Calculated properties

Q: What does r²SCAN give for a neutral vacant arsenic site (site 3 of 3) in Al$_{7}$P$_{2}$As$_{5}$ in Imm2 (28-atom host supercell, chemical potentials taken from the elemental phases)?
A: The ΔE$_{f}$ is 4.47 eV.

Q: What does r²SCAN give for a Mo$_{2}$Si$_{3}$C$_{5}$(010) slab in Imm2 (15.3 Å slab)?
A: The avg. NN distance r$_{NN}$ is 1.888 Å, the slab thickness between the outermost nuclei is 14.21 Å and the shortest nearest-neighbor distance is 1.797 Å.

Task: estimate the r²SCAN result for neutral aluminum on the nickel site in NiAl$_{12}$ intermetallic in Im$\bar{3}$ (supercell of 52 atoms, under nickel-rich conditions).
Answer: ΔE$_{f}$ 1.65 eV

Q: What does HSE give for the (110) surface of AgInBi in F-43m (9.6 Å film) (remark: doubtful)?
A: The density of states N(E) averaged over approximately E$_{F}$ ± 0.2 eV is 0.458 states/eV per atom.

Task: estimate the HSE result for the (11-20) surface of SrCaCu2As2 in P-3m1 (6.3 Å film).
Answer: avg. NN distance r$_{NN}$ 2.576 Å, slab thickness between the outermost nuclei 4.455 Å and shortest nearest-neighbor distance 2.337 Å

Task: estimate the HSE result for the neutral calcium self-interstitial in calcium cobalt platinum silicide Ca$_{2}$CoPt$_{3}$Si$_{4}$ in P$\bar{4}$m2 (30-atom supercell) (remark: doubtful: the cells may be in different spin or electronic states, so their differences needn't come from the stated change).
Answer: density of states N(E) averaged over approximately E$_{F}$ ± 0.4 eV 0.310 states/eV per atom, degree of spin polarisation around E$_{F}$ 3.62 %, total spin magnetic moment of the cell 3.205 μ_B and largest local spin magnetic moment μ$_{spin}$ 1.466 μ_B

Task: estimate the r²SCAN result for a (110) slab of hafnium arsenide HfAs in Cmcm (10.0 Å slab).
Answer: workfunction 4.44 eV

Task: estimate the HSE result for Ag$_{2}$HgGeS$_{2}$Te$_{2}$ in Fmm2.
Answer: density of states N(E) averaged over approximately E$_{F}$ ± 0.4 eV 0.029 states/eV per atom

Q: What does MACE-MPA-0 (machine-learned potential) give for La4AlSbSeS in P-1?
A: The Debye temperature Θ$_{D}$ from the average sound velocity is 225.8 K.

Q: What does r²SCAN give for a silicon-for-phosphorus substitution in a sheet of CrPO$_{5}$ (substitution level 1/4)?
A: The lattice constant a is 5.811 Å, the geometric thickness (center to center of the outermost atoms) is 5.832 Å, the mean dopant–neighbour distance over the 4 closest atoms is 1.615 Å and the relative change in area per atom is 0.733 %.

Task: estimate the HSE result for Cs2AgCoI5Cl in Cm.
Answer: cell volume per atom 40.4 Å3/atom

Task: estimate the r²SCAN result for the yttrium platinum telluride Y$_{2}$PtTe in R$\bar{3}$m.
Answer: ΔH$_{f}$ -1.45 eV per atom

Task: estimate the SevenNet-0 (machine-learned potential) result for the calcium hafnium tin nitride Ca$_{3}$Hf$_{2}$SnN$_{6}$ in C2/m.
Answer: ΔH$_{f}$ -1.22 eV per atom

Q: What does r²SCAN give for neutral magnesium on the cadmium site in magnesium cadmium zinc telluride Mg$_{2}$CdZnTe$_{4}$ in R3m (32-atom host supercell, chemical potentials taken from the elemental phases)?
A: The ΔE$_{f}$ is -0.99 eV.

Task: estimate the r²SCAN result for a neutral Ni-on-Y antisite in YNiO3 in R-3c (40-atom cell, from the pure elements) (remark: doubtful: the cell's symmetry or starting geometry may have kept it from a lower structure).
Answer: ΔE$_{f}$ 9.29 eV

Task: estimate the r²SCAN result for Hg substituting for In (site 1 of 2) in Zr5AgIn4 in P4/mmm (1 in 16).
Answer: lattice constant a 3.139 Å, unit cell dimension c 21.75 Å, mean dopant–neighbour distance over the 12 closest atoms 3.132 Å and ΔV/V (per-atom volumes) -0.190 %

Q: What does vdW-DF2 give for La$_{2}$Y$_{3}$ intermetallic in R$\bar{3}$m?
A: The calculated band gap is 0.00 eV.

Task: estimate the WC result for a (100) slab of Ti$_{2}$Mo$_{3}$ intermetallic in C2/m (12.7 Å slab).
Answer: workfunction 3.49 eV

Task: estimate the r²SCAN result for a (001) slab of iridium indium selenide Ir$_{4}$InSe$_{8}$ in F$\bar{4}$3m (10.6 Å slab).
Answer: density of states N(E) averaged over approximately E$_{F}$ ± 0.2 eV 0.520 states/eV per atom

Q: What does v2-sregTM give for a (001) slab of Ir$_{2}$Rh intermetallic in Immm (16.2 Å slab)?
A: The density of states N(E) averaged over approximately E$_{F}$ ± 0.2 eV is 1.305 states/eV per atom.

Task: estimate the DFT-LDA result for a neutral vacant magnesium site (site 2 of 2) in magnesium tin zinc oxide Mg$_{2}$Sn$_{3}$ZnO$_{6}$ in Pm (24-atom host supercell, chemical potentials taken from the elemental phases) (remark: doubtful: it includes the strain energy of another functional's geometry).
Answer: ΔE$_{f}$ 5.66 eV

Task: estimate the r²SCAN+SOC result for neutral tungsten on the niobium site in niobium tungsten oxide NbWO$_{4}$ in I4$_{1}$md (36-atom host supercell, chemical potentials taken from the elemental phases) (remark: doubtful: it includes the strain energy of another functional's geometry).
Answer: ΔE$_{f}$ 2.20 eV

Q: What does r²SCAN+rVV10 give for a phosphorus-for-sulfur substitution (site 1 of 3) in beryllium lanthanum aluminum sulfide BeLa$_{3}$AlS$_{7}$ in P6$_{3}$ (substitution level 1/28)?
A: The substitution energy E$_{sub}$ is 3.62 eV.

Q: What does HSE give for a ruthenium-for-iridium substitution in iridium antimonide IrSb in P6$_{3}$/mmc (substitution level 1/24)?
A: The substitution energy E$_{sub}$ is 0.18 eV.